compound; space group; system; theory; Voronoi spin population of the atom [electrons]; l = 1 component of the spin population in the atom's PAW sphere [electrons]; integrated d spin density inside the atomic PAW sphere [electrons]
monoclinic HfO2; P21/c; F on O's site next to Lu on Hf's site, charge +1, spin 1/2, on the O site with 3 Hf at a mean 2.08 Å, about C1 symmetry, nucleus: Hf with 7 O at 2.04 to 2.24 Å, 2.15 Å from the atom with the most spin; DFT-HSE06; -0.012; -0.001; -0.012